Simulation summary

* gas-phase addition of HCl to MoO2F2 to form MoO(OH)ClF2: CCSD(T)//ωB97X-D3(BJ) (remark: not checked against measurements) enthalpy of reaction at 298 K -8.1 kJ mol⁻¹
* perovskite NdScO3, stress-free, space group Pnma, pseudocubic axes a ≤ b ≤ c, single domain at 0 K and fixed strain: DFT (LDA) (remark: not checked against measurements) dielectric constant along a between fields of ±1 MV/cm 23.6, field-induced polarization along a at 1 MV/cm 2.00 μC cm⁻², ESD at 1 MV/cm along a 1.00 J/cm³
* LuNiSn<sub>4</sub> (space group Cmmm, #65), after r2SCAN structural relaxation, unit cell with a < c < b: r2SCAN with spin–orbit coupling average carrier speed at the Fermi level 7.29 ×10⁵ m/s
* the gas-phase dissociation MeNHNH2⁺ → NHMe⁺ (rearranged) + NH2, parent molecule: methylhydrazine: ωB97M-V//ωB97X-D3(BJ) (remark: not checked against measurements) D(0 K) 1.17 eV
* loss of one H atom from adsorbed Ti(NH<sub>2</sub>)I<sub>2</sub> to the N/Ti-terminated TiN(100) surface, leaving Ti(NH)I<sub>2</sub>* and H*: RPBE//rev-vdW-DF2 (remark: this method puts whole depositions too far uphill) reaction energy with each species adsorbed separately 0.34 eV
* a-Ga-Zn-O (cation ratio Ga:Zn = 2:1), Ga atom (bonded to 5 O; 2.37 Å from the defect) at interstitial H (charge -1; as a hydroxyl; nearest metals Ga at 2.4 Å, Ga at 2.4 Å, Ga at 2.5 Å, Ga at 2.5 Å and Ga at 2.6 Å): HSE06 on r2SCAN geometries (remark: such values missed their lab check; a learned potential made the glass; metals trap two of the electrons, and in HSE06 such forms are almost never as stable as charge +1) ⁷¹Ga quadrupolar coupling constant C_Q -11.4 MHz
* amorphous SiO<sub>2</sub> with 4.1 OH/nm², reaction Ru(PhEt)(Et-chd) → Ru(PhEt)* + Et-chd (with further changes of bonds; Ru(PhEt)(Et-chd) = (1-ethyl-1,4-cyclohexadiene)(ethylbenzene)ruthenium), A = 1.45 nm² per cell: r2SCAN+rVV10 (remark: one patch of a glass that a learned potential made; other bonds change too; the slab has a lower form) Ru–O separation at the saddle point for the bond that forms 2.36 angstrom, smallest of the 4 scissile ruthenium–carbon bond distances at the transition state 2.15 angstrom, longest ruthenium–carbon distance in the transition state among the 4 such bonds broken in the reaction 3.84 angstrom, lower bound on ν<sub>imag</sub> of the transition state 995 cm^-1
* amorphous In-Ga-Zn oxide (In:Ga:Zn = 2:1:1), Zn atom (bonded to 5 O; to 4 O without the defect; 3.55 Å from the defect) at an O vacancy holding one H (charge -1; as H on metal; the missing O was bonded to 2 In and 2 Zn; nearest metals Zn at 1.5 Å, In at 2.1 Å, In at 2.2 Å, Zn at 2.4 Å and In at 3.4 Å): HSE06 on r2SCAN geometries (remark: such values missed their lab check; a learned potential made the glass; it may ionize in a larger cell; metals trap two of the electrons, and in HSE06 such forms are almost never as stable as charge +1) zinc-67 quadrupolar coupling C_Q 15.7 MHz
* 3-layer stack of InSe in AbbA BccB AbbA stacking, atomic planes listed from the bottom, A/B/C for anions and a/b/c for cations: DFT (LDA) (remark: not checked against measurements) perpendicular separation of neighbouring atomic planes across the gap between layers 1 and 2 from the bottom 2.871 angstrom, perpendicular separation of neighbouring atomic planes across the gap between layers 2 and 3 from the bottom 2.871 angstrom
* I transfer from adsorbed Al(acac)I to the Al/Rh-terminated RhAl(110) surface to leave adsorbed Al(acac), acac: acetylacetonate: rev-vdW-DF2 (remark: an earlier saddle may be higher) breaking Al-I bond distance at the TS 4.49 angstrom, magnitude of the imaginary vibrational wavenumber at the saddle point, slab kept rigid 14 cm^-1, net Bader charge of the adsorbate at the transition state 0.71 e, zero-point energy contribution to the forward activation barrier 0.00 eV
* initial complex formed between TiBr<sub>4</sub> and H<sub>2</sub>O<sub>2</sub> in the gas phase before protolytic cleavage to Ti(OOH)Br<sub>3</sub> and HBr, S = 0: PW6B95-D3(BJ)//ωB97X-D3(BJ) (remark: not checked against measurements) H − H(separated reactants) at 298 K -31.0 kJ mol⁻¹
* CHCHCH(O)CHCCC* + O* → CCHCH(O)CHCCC* + OH* step on the (10-11) surface of Ru: harmonic transition-state theory on optB88-vdW//rev-vdW-DF2 (remark: the same calculation in rev-vdW-DF2 missed its lab check on barriers; a much lower path may exist) log10 of the forward rate constant in site⁻¹ s⁻¹ at 200 °C and unit coverages -2.3, log10 of the forward rate constant in site⁻¹ s⁻¹ at 300 °C and unit coverages 0.5, log10 of the forward rate constant in site⁻¹ s⁻¹ at 400 °C and unit coverages 2.4, log10 of the backward rate constant in site⁻¹ s⁻¹ at 300 °C and unit coverages -0.8
* SiH3I adsorbed on Si-terminated NbSi2(10-12): rev-vdW-DF2 (remark: some starts fell apart, so it may be short-lived) change in zero-point energy upon adsorption 0.01 eV, sum of net atomic Bader charges over the adsorbate 0.05 e, ΔΦ upon adsorption (1 adsorbate per 1.53 nm²) -0.56 eV, ω<sub>max</sub> of the adsorbate (harmonic) 2190 cm^-1
* GaAs(001)-β2(2×4), clean, reaction H2S(g) → SH* + H* (dissociative adsorption) at the two atoms of one dimer (bare As and bare As), outermost-layer dimer, 2.55 nm² slab cell: rev-vdW-DF2//r2SCAN+rVV10 (remark: not checked against measurements; the adsorbed state is at another site) binding energy before reaction (negative if bound) -0.66 eV
* thermal-mode ALD of MoSi<sub>2</sub>, step 1 MoO<sub>2</sub>Cl<sub>2</sub>, step 2 Si<sub>2</sub>Cl<sub>6</sub>, step 3 H<sub>2</sub>, on the Si-terminated tetragonal MoSi<sub>2</sub>(112) growth surface, doses: 10 Pa for 2 s then 100 Pa for 10 s then 100 Pa for 10 s, with 5 s purges: a mean-field microkinetic model on r2SCAN+rVV10//rev-vdW-DF2 (worse than guessing on published processes) (remark: this model missed its lab check; some by-products' volatility is assumed; saturation is unsure, as dense layers rebuild the surface; no growth of MoSi2, with solid SiO2 favoured; that may be false, as this functional puts deposition too far uphill; not yet steady) net Mo GPC at 100 °C 0.014 atoms/nm², net Si GPC at 100 °C 0.00 atoms/nm², net Mo GPC at 400 °C 0.00 atoms/nm², net Si GPC at 400 °C -0.016 atoms/nm²
* amorphous In-Ga-Zn oxide (In:Ga:Zn = 4:1:1), In atom (neighbours O at 2.08, 2.13, 2.13, 2.15 and 2.35 Å; nearest metal In at 3.19 Å; 2.75 Å from the defect) at an O vacancy (charge +2; the missing O was bonded to 2 In and 2 Zn; nearest metals In at 2.0 Å, Zn at 2.4 Å, In at 2.7 Å, Zn at 2.8 Å and In at 3.4 Å): HSE06 ΔSCF on r2SCAN geometries (remark: not checked against measurements; a learned potential made the glass; includes a lasting rearrangement of the glass; without the cell's charged background, about 0.2 eV higher per unit of positive charge) ΔBE(In 3d) relative to the In mean in the defect-free film 0.59 eV
* gas-phase dissociation GaMe2(OSiH3)⁺ → GaMe2 + SiH3O⁺ (rearranged): ωB97M-V//ωB97X-D3(BJ) (remark: not checked against measurements) D(0 K) 1.85 eV
* β-Si3N4 (space group P63/m), N on Si's site, net spin 1 μB at charge 0 and 0 μB at charge -1, in a metastable form at charge 0: DFT-HSE06 (remark: from an extrapolated curve; such barriers missed their lab check, and real ones can be far lower) classical hole-capture energy barrier from the crossing of the configuration-coordinate curves, initial charge -1 0.31 eV
* Mo (space group Im-3m, #229), Ta on Mo's site at the top of the slip by 1/2[11-1] on (112): RPBE on r2SCAN geometries (remark: not checked against measurements) E<sub>seg</sub> at the site nearest the fault plane, negative for binding 0.095 eV, E<sub>seg</sub> at the most stable site near the fault, negative for binding 0.054 eV
* asymmetric 83° (-7 -3 2)/(1 -3 2) GB in θ-phase CuAl<sub>2</sub>: DFT-r2SCAN V<sub>exc</sub> per unit area 0.09 angstrom, minimum Al–Al separation 2.60 angstrom, shortest Al-Cu contact 2.38 angstrom, minimum Cu–Cu separation 2.38 angstrom
* gaseous SnMe(NMe2)3, name: tris(dimethylamido)(methyl)tin: ωB97M-V//ωB97X-D3(BJ) ΔE<sub>relax</sub> (cation, neutral geometry → cation geometry) -0.49 eV
* NiCl2(10-14), reaction Ni* + CH3CN(g) → Ni(CH3CN)* at a top Ni atom (originally bonded to 5 Cl), 1.44 nm² cell: HSE06-D3(BJ)//r2SCAN+rVV10 (remark: not checked against measurements) reaction energy for uptake of the ligand -0.80 eV
* Ta(CH3O)3(NH2) adsorbed on N-terminated ε-TaN(10-11): r2SCAN+rVV10//rev-vdW-DF2 (remark: the same calculation in rev-vdW-DF2 missed its lab check) formation energy w.r.t. Ta(s) + CH<sub>4</sub>(g) + H<sub>2</sub>O(g) + NH<sub>3</sub>(g) + H<sub>2</sub>(g) -3.79 eV
* Si + Tc system (two neutral atoms in free space), lowest electronic state found, relative to the separated-atom limit: scalar-relativistic r2SCAN (remark: not checked against measurements; r2SCAN's free Tc atom has a configuration that isn't the lowest in CCSD(T)) E<sub>int</sub> at R = 0.9 Å 160.0 eV, E<sub>int</sub> at R = 1 Å 100.3 eV, E<sub>int</sub> at R = 1.1 Å 62.58 eV, E<sub>int</sub> at R = 1.2 Å 38.86 eV, E<sub>int</sub> at R = 1.3 Å 23.52 eV, E<sub>int</sub> at R = 1.4 Å 13.82 eV